1. the Σ53 (6-41)[11-2] symmetric tilt grain boundary in CsCl-type RhAl: DFT-PBEsol (remark: not checked against measurements) work of separation 3.01 J/m^2
2. Σ13 (320)[001] symmetric tilt grain boundary in diamond-cubic Si: DFT-PBEsol (remark: not checked against measurements) work of separation 2.52 J/m^2
3. (100) twin interface in beta-Ga2O3: DFT-HSE06 (remark: not checked against measurements) work of separation 1.08 J/m^2
4. Σ51 (551)[1-10] symmetric tilt grain boundary in rock-salt TiN: RPBE (remark: not checked against measurements) work of separation 1.86 J/m^2
5. asymmetric Σ11 (77-1)/(-5-57) [1-10] tilt grain boundary in face-centered cubic silver: DFT-PBEsol (remark: not checked against measurements; a lower structure may exist; the work of separation may be too high; may not be converged; may depend on the cell's size) work of separation 1.78 J/m^2
6. Σ21 (111) twist grain boundary in fluorite NiSi2: DFT-PBEsol (remark: not checked against measurements) work of separation 1.68 J/m^2
7. asymmetric Σ11 (77-1)/(-5-57) [1-10] tilt grain boundary in face-centered cubic rhodium: DFT-r2SCAN (remark: not checked against measurements; the work of separation may be too high; may not be converged) work of separation 3.82 J/m^2
8. Σ9 (111)/(-1-15)[1-10] asymmetric tilt grain boundary in diamond-cubic C: DFT-PBEsol (remark: not checked against measurements; the boundary was relaxed in a higher electronic state) work of separation 7.57 J/m^2